Simulation summary

Calculations on Br1 Cl14 P3 (space group I4/m, tetragonal) (-3% axial strain in the [110] direction) with PET-OMAD-S+D3(BJ) (machine-learned potential) yield a ΔE vs. the undeformed cell of 0.520 meV/atom and a σ (uniaxial, tension positive) of -0.223 GPa.

With DFT-PBEsol, we obtain for Cl2 Cs1 Hg1 N1 O3 (space group P63/mmc, hexagonal) ((10-10) in-plane biaxial strain of -0.5%) a ΔE vs. the undeformed cell of 0.164 meV/atom and an average in-plane stress (tensile positive) of -0.097 GPa.

Calculations on Ag2 Br4 K1 Rb5 (space group C2/m, monoclinic) (-2.25% axial strain in the [100] direction) with DFT-PBEsol yield a ΔE vs. the undeformed cell of 0.662 meV/atom and a σ (uniaxial, tension positive) of -0.223 GPa.

Calculations on C1 Ge6 Pb1 Si6 (space group Cm, monoclinic) ((001) in-plane biaxial strain of -1%) with BEEF-vdW yield a ΔE vs. the undeformed cell of 2.223 meV/atom and an average in-plane stress (tensile positive) of -1.645 GPa.

With MACE-MPA-0 (machine-learned potential), we obtain for Au3 Mg1 (space group I4/mmm, tetragonal) (uniaxial ε_[001] = +2%, ε⊥ = 0) a ΔE vs. the undeformed cell of 2.925 meV/atom and a σ (uniaxial, tension positive) of 2.570 GPa.

Calculations on Al1 Lu2 Nb1 O7 (space group Cm, monoclinic) ((001) in-plane biaxial strain of +1.6%) with MACE-MPA-0 (machine-learned potential) yield a ΔE vs. the undeformed cell of 4.529 meV/atom and an average in-plane stress (tensile positive) of 3.098 GPa.

With DFT-PBEsol, we obtain for Cd2 Se1 Te1 (space group P3m1, trigonal) (shear strain of +4.5% between the [0001] and [11-20] directions) a ΔE vs. the undeformed cell of 2.304 meV/atom and a shear stress of 0.529 GPa.

Calculations on C1 Cl3 F3 Ge1 (space group C2/m, monoclinic) (uniaxial ε_[100] = +3%, ε⊥ = 0) with r2SCAN+D3(BJ) yield a ΔE vs. the undeformed cell of 0.795 meV/atom and a σ (uniaxial, tension positive) of 0.339 GPa.

Calculations on F5 Ga1 Zn1 (space group Immm, orthorhombic) (+3% axial strain in the [100] direction) with DFT-PBEsol (remark: doubtful: two programs disagree under PBEsol) yield a ΔE vs. the undeformed cell of 7.396 meV/atom.

With r2SCAN+rVV10, we obtain for Al3 Ga4 N4 P3 (space group Imm2, orthorhombic) (+3% axial strain in the [010] direction) a ΔE vs. the undeformed cell of 7.734 meV/atom and a σ (uniaxial, tension positive) of 5.592 GPa.

Calculations on Co2GaGe (space group Fm-3m) (+2.25% uniaxial strain along [111]) with PET-OMat-S (machine-learned potential) yield a ΔE vs. the undeformed cell of 2.307 meV/atom and a σ (uniaxial, tension positive) of 2.520 GPa.

With CHGNet 0.3.0 (machine-learned potential), we obtain for Au6 La1 Si2 (space group P4/mmm, tetragonal) ((001) in-plane biaxial strain of -0.8%) a ΔE vs. the undeformed cell of 0.235 meV/atom and an average in-plane stress (tensile positive) of -0.243 GPa.

With DFT-PBEsol, we obtain for Ni8N (space group Fm-3m) (+1.5% uniaxial strain along [001], other dimensions held) a ΔE vs. the undeformed cell of 2.173 meV/atom and a σ (uniaxial, tension positive) of 4.444 GPa.

With DFT-PBEsol, we obtain for Al1 Cu4 (space group P213, cubic) ((110) in-plane biaxial strain of +1%) a ΔE vs. the undeformed cell of 1.599 meV/atom and an average in-plane stress (tensile positive) of 2.145 GPa.

With SevenNet-0 (machine-learned potential), we obtain for WMn2Ge (space group P4/mmm) (+1.5% biaxial strain in the (001) plane) (remark: doubtful: it relaxed to a cell whose proportions differ from the given one's by over 8%) a ΔE vs. the undeformed cell of 2.568 meV/atom and an average in-plane stress (tensile positive) of 2.077 GPa.

With MACE-MPA-0 (machine-learned potential), we obtain for Zn3P2O8 (space group P-1) (-1.5% uniaxial strain along [010]) a ΔE vs. the undeformed cell of 0.623 meV/atom and a σ (uniaxial, tension positive) of -1.107 GPa.

With PET-MAD-S 1.6 (machine-learned potential), we obtain for Ga1 Rh1 (space group P213, cubic) ((001) in-plane biaxial strain of -1%) a ΔE vs. the undeformed cell of 2.092 meV/atom and an average in-plane stress (tensile positive) of -2.413 GPa.

With N12, we obtain for Cu4 Pd1 Sr1 (space group P-6m2, hexagonal) ((0001) in-plane biaxial strain of +1.5%) a ΔE vs. the undeformed cell of 2.913 meV/atom and an average in-plane stress (tensile positive) of 2.018 GPa.

Calculations on CsHgN3O6 (space group R3) (-3% biaxial strain in the (0001) plane) with DFT-r2SCAN yield a ΔE vs. the undeformed cell of 4.661 meV/atom and an average in-plane stress (tensile positive) of -1.424 GPa.

With PET-MAD-S 1.6 (machine-learned potential), we obtain for CoB (space group Pnma) (+3% shear strain between [100] and [010]) a ΔE vs. the undeformed cell of 3.850 meV/atom and a shear stress of 5.496 GPa.

Calculations on Ag1 Ni1 Pd6 (space group P4/mmm, tetragonal) (+1% axial strain in the [001] direction) with MACE-MPA-0 (machine-learned potential) yield a ΔE vs. the undeformed cell of 0.339 meV/atom and a σ (uniaxial, tension positive) of 0.726 GPa.

With PET-OMat-S (machine-learned potential), we obtain for Ru1 V7 (space group I4/mmm, tetragonal) (-4.5% axial strain in the [001] direction) a ΔE vs. the undeformed cell of 20.45 meV/atom and a σ (uniaxial, tension positive) of -11.02 GPa.

Calculations on Ba1 O3 Sr3 (space group Imm2, orthorhombic) ((001) in-plane biaxial strain of +0.5%) with MACE-MPA-0 (machine-learned potential) yield a ΔE vs. the undeformed cell of 0.150 meV/atom and an average in-plane stress (tensile positive) of 0.164 GPa.

Calculations on Ag2 Ge1 Hg1 Se4 (space group Pmn21, orthorhombic) ((001) in-plane biaxial strain of -1%) with N12 yield a ΔE vs. the undeformed cell of 1.435 meV/atom and an average in-plane stress (tensile positive) of -0.766 GPa.